DFT results

## CsRbF4 (I41/amd)
r2SCAN+SOC results
remark: doubtful
hole effective mass (harmonic mean over directions): 1.056 m0

## K2CsCl3 (P-3m1)
DFT (r2SCAN) results
VRH shear modulus G: 8.76 GPa
Young's modulus (Voigt–Reuss–Hill average): 22.49 GPa
stiffness matrix element C11: 27.53 GPa
stiffness matrix element C12: 9.44 GPa
stiffness matrix element C13: 14.02 GPa

## Lu2CrAlO6 (P4/mmm)
AM05 results
remark: not the ground state
m_e*: 0.48 m0

## Mn3Si (Pm-3n), 2 GPa
hybrid DFT (HSE06) results
magnetic moment: 2.96 μB/atom